DFT results

orthorhombic TaCoIrNi (space group Pmmm) / OFR2 (remark: doubtful: it includes the strain energy of another functional's geometry) / E_f: -0.4 eV per atom
trigonal W2Pt3 (space group P3m1), pressure: 12 GPa / r²SCAN / average DOS within approximately ±0.2 eV of the Fermi level: 0.736 states/eV per atom
tetragonal ordered TaW0.8Mo0.2 (space group P4/mmm), under uniaxial strain of +3% in the [110] direction / PBEsol+DMFT / maximum dynamically screened moment of a d shell in the paramagnetic state: 0.000 μ_B / largest unscreened (instantaneous) d-shell local moment: 1.728 μ_B / mass enhancement m*/m: 1.013
orthorhombic CdSnCu2O4 (space group Pmm2) / MACE-MPA-0 (machine-learned potential) / lowest ω_opt(Γ) (< 0 if imaginary): 50.96 cm-1
CO2 (space group Pnma) / rev-vdW-DF2 (remark: doubtful: the pseudopotential, basis or grid may have caused an error) / lowest ω_opt(Γ) (< 0 if imaginary): 86.29 cm-1
tetragonal Pt3In (space group I4/mmm), under uniaxial strain of +2.4% in the [110] direction / SevenNet-0 (machine-learned potential) / strain energy: 3.701 meV/atom / uniaxial stress σ (positive in tension): 2.650 GPa
SnMgSSe, sheet, +2.25% in-plane biaxial strain / PBEsol (remark: without LO-TO splitting) / maximum zone-center phonon frequency (no LO-TO splitting): 403 cm-1
orthorhombic AlBiSe (space group Pnma) / r²SCAN (remark: doubtful) / index of refraction at 589 nm: 3.708 / k at 589 nm: 0.394
orthorhombic ZrTaMo2S8 (space group Pmm2), (010) plane strained biaxially by +1% / GFN1-xTB (tight binding) (remark: doubtful: it relaxed to a cell whose proportions differ from the given one's by over 8%) / average DOS within approximately ±0.4 eV of the Fermi level: 0.609 states/eV per atom / strain energy: 2.003 meV/atom / mean in-plane stress (negative in compression): 1.670 GPa
rhombohedral Sr2AsBr (space group R-3m) / PBEsol / Debye temperature from elastic constants: 217.4 K
tetragonal cobalt(II) telluride (CoTe) (space group I4/m) / LDA (VWN) / average DOS within approximately ±0.2 eV of the Fermi level: 0.884 states/eV per atom
orthorhombic Rb2SnSb2 (space group Ibam) / BEEF-vdW / harmonic mean of the directional hole effective masses: 1.037 m₀
CoFeBi2O8 (space group Cmmm) / r²SCAN (remark: doubtful: the run may have ended in a false, metastable or unconverged electronic or spin state) / calculated density: 7.851 g/cc / mean nearest-neighbor separation: 1.928 angstrom / unit-cell parameter a: 6.514 angstrom / b-axis lattice constant: 6.532 angstrom / length of lattice vector c: 6.569 angstrom / average nearest-neighbor distance at the 6-coordinate Co site: 2.012 angstrom
tetragonal LaPt3Ge (space group P4mm) / r²SCAN (remark: without LO-TO splitting) / maximum zone-center phonon frequency (no LO-TO splitting): 279 cm-1
Ti6O (space group P-31m) / MGGAC / average DOS within approximately ±0.2 eV of the Fermi level: 0.616 states/eV per atom
orthorhombic Co3Ni3Al5Ge (space group Cmm2) / MACE-MPA-0 (machine-learned potential) / incompressibility: 178 GPa